Calculated properties

1. CaRh3Ge7 (space group R-3c), (11-20) surface: r2SCAN+rVV10 surface energy 1.46 J/m²
2. CuIn$_{2}$AsTe$_{2}$ (space group I$\bar{4}$m2), (116) face: r2SCAN+rVV10 surface energy 0.54 J/m²